orthorhombic PtSi [#62], (100) surface plane, 8.5 Å thick film
functional: DFT-PBE
surface energy per unit area: 1.46 J/m^2

NbVO5 [Cm], (010) surface, 7.4 Å film
functional: PET-OMat-S+D3(BJ) (machine-learned potential)
surface energy per unit area: 0.60 J/m^2

Ga2Ge2O7 [#15], (001) surface plane, 9.3 Å thick film
functional: SCAN
remark: doubtful: it includes the strain energy of another functional's geometry
surface energy per unit area: 1.07 J/m^2

CrAu4 [#87], (110) surface plane, 13.9 Å thick film
functional: DFT-PBE
surface energy per unit area: 0.99 J/m^2

RhTaO4 [#109], (110) surface plane, 7.1 Å thick film
functional: DFT (LDA)
remark: doubtful: it includes the strain energy of another functional's geometry
surface energy per unit area: 1.81 J/m^2

GeTe [#62], (100) surface plane, 18.0 Å thick film
functional: DFT-PBE
surface energy per unit area: 0.09 J/m^2

tetragonal BaFe2As2 [I4/mmm], (101) surface, 11.3 Å film
functional: CHGNet 0.3.0 (machine-learned potential)
surface energy per unit area: 0.54 J/m^2

β-SrSi2 [I41/amd], (110) surface, 7.8 Å film
functional: PBEsol+D3
remark: doubtful: it includes the strain energy of another functional's geometry
surface energy per unit area: 0.99 J/m^2

ZrGe [Pnma], (100) surface, 3.5 Å film
functional: MACE-MPA-0 (machine-learned potential)
surface energy per unit area: 1.82 J/m^2

SiSe2 [I-42d], (110) surface, 6.3 Å film
functional: PET-MAD-S 1.6 (machine-learned potential)
surface energy per unit area: 0.54 J/m^2

ilmenite-type MgSnO3 [#148], (11-20) surface plane, 8.0 Å thick film
functional: r²SCAN+D3(BJ)-ATM
surface energy per unit area: 1.90 J/m^2

MgSiN2 [#166], (11-20) surface plane, 4.2 Å thick film
functional: DFT-PBEsol
surface energy per unit area: 2.81 J/m^2

Si2CGe [#156], (11-20) surface plane, 5.2 Å thick film
functional: PET-MAD-S 1.6 (machine-learned potential)
surface energy per unit area: 0.71 J/m^2

rock-salt HfN [Fm-3m], (001) surface, 18.2 Å film
functional: WC
remark: doubtful: it includes the strain energy of another functional's geometry
surface energy per unit area: 1.69 J/m^2

Hg2P3Cl [#15], (001) surface plane, 11.2 Å thick film
functional: PBE+D3
remark: doubtful: it includes the strain energy of another functional's geometry
surface energy per unit area: 0.77 J/m^2

K [#229], (111) surface plane, 21.2 Å thick film
functional: MACE-MPA-0 (machine-learned potential)
surface energy per unit area: 0.08 J/m^2
lab value: K (bcc, Im-3m): mean surface energy = 0.149 J/m²

GaAlN2 [#166], (11-20) surface plane, 4.4 Å thick film
functional: DFT (LDA)
remark: doubtful: it includes the strain energy of another functional's geometry
surface energy per unit area: 2.99 J/m^2

CsLuS2 [#166], (11-20) surface plane, 5.9 Å thick film
functional: PET-OMAD-S (machine-learned potential)
surface energy per unit area: 0.58 J/m^2

hexagonal FeGe, (10-10) surface plane, 10.0 Å thick film
functional: CHGNet 0.3.0 (machine-learned potential)
surface energy per unit area: 1.01 J/m^2

PbSiGe2 [#31], (100) surface plane, 8.4 Å thick film
functional: DFT-PBE
surface energy per unit area: 0.65 J/m^2

Pb3HgSeTe3 [#38], (010) surface plane, 12.1 Å thick film
functional: rSCAN
remark: doubtful: it includes the strain energy of another functional's geometry
surface energy per unit area: 0.20 J/m^2

InGa4As4Sb [R3m], (11-20) surface, 8.3 Å film
functional: PBE+D3(BJ)
remark: doubtful: it includes the strain energy of another functional's geometry
surface energy per unit area: 0.67 J/m^2

InBr [#63], (010) surface plane, 6.0 Å thick film
functional: PET-MAD-S 1.6 (machine-learned potential)
surface energy per unit area: 0.10 J/m^2

NbP [I41md], (110) surface, 8.2 Å film
functional: WC
remark: doubtful: it includes the strain energy of another functional's geometry
surface energy per unit area: 2.45 J/m^2

half-Heusler LiInSn, (110) surface plane, 11.8 Å thick film
functional: MACE-MPA-0 (machine-learned potential)
surface energy per unit area: 0.42 J/m^2

YSc2InN4 [#119], (100) surface plane, 6.9 Å thick film
functional: PET-MAD-S 1.6+D3(BJ) (machine-learned potential)
surface energy per unit area: 1.44 J/m^2

TiMo5 [#10], (100) surface plane, 11.0 Å thick film
functional: WC
remark: doubtful: it includes the strain energy of another functional's geometry
surface energy per unit area: 3.58 J/m^2

Sn3CGe2 [#156], (11-20) surface plane, 8.1 Å thick film
functional: PET-MAD-S 1.6 (machine-learned potential)
surface energy per unit area: 0.65 J/m^2

Mn2Al5 [#127], (100) surface plane, 4.4 Å thick film
functional: DFT-PBEsol
remark: doubtful: it includes the strain energy of another functional's geometry
surface energy per unit area: 1.83 J/m^2

YPb2VO6 [#38], (010) surface plane, 12.4 Å thick film
functional: PET-OMat-S (machine-learned potential)
surface energy per unit area: 0.53 J/m^2

Hg3SeTe2 [P3m1], (11-20) surface, 9.1 Å film
functional: DFT-PBE
remark: doubtful: it includes the strain energy of another functional's geometry
surface energy per unit area: 0.12 J/m^2

MoRu [#187], (11-20) surface plane, 5.5 Å thick film
functional: DFT-PBE
remark: doubtful: it includes the strain energy of another functional's geometry
surface energy per unit area: 2.70 J/m^2